When a surface Ru atom (bonded to 6 Al and 4 Ru, and to Zr of the adsorbate; 0.2 Å below the adsorbate-free surface's top heavy atom) beside intact adsorbed ZrCl4 on bare RuAl(110) (coverage 1.00 per nm²) is calculated with PBEsol ΔSCF on r2SCAN+rVV10 geometries (remark: its lab check passed, but had no case like this; its calibration, in a metal, may not carry over), the Fermi-referenced Ru 3d5/2 XPS binding energy calibrated to a single measured peak is 278.93 eV.

We ran PBEsol ΔSCF on r2SCAN+rVV10 geometries on a surface Ru atom (bonded to H, O and 9 Ru; 1.1 Å below the adsorbate-free surface's top heavy atom; one of 2 alike) beside reacted HBr (split into Br (on Ru) and H (on Ru)) on O-precovered Ru(0001) (0.25 ML, hcp sites, 2×2) (surface coverage 0.99 nm⁻²) (remark: other products may be lower) and found that its Fermi-referenced Ru 3d5/2 XPS binding energy calibrated to a single measured peak is 280.06 eV and its ΔE_B(Ru 3d5/2) relative to the substrate line is 0.06 eV.